Simulation summary

180° wall between polar domains on the (21-30) plane of wurtzite MgSe, IDB* with kinks 2.5 u.c. apart, migration step = shift of the existing kinks, -3% biaxial strain ⊥ c by HSE06 on r²SCAN+rVV10 geometries (remark: not checked against measurements; small changes of the gap are unreliable) => computed bandgap (of a single domain, on the supercell's k-mesh) 3.65 eV, computed bandgap (with the walls, on the supercell's k-mesh) 3.71 eV, E_VBM − E_VBM(single domain) -0.01 eV, change in conduction band minimum from the single-domain value 0.04 eV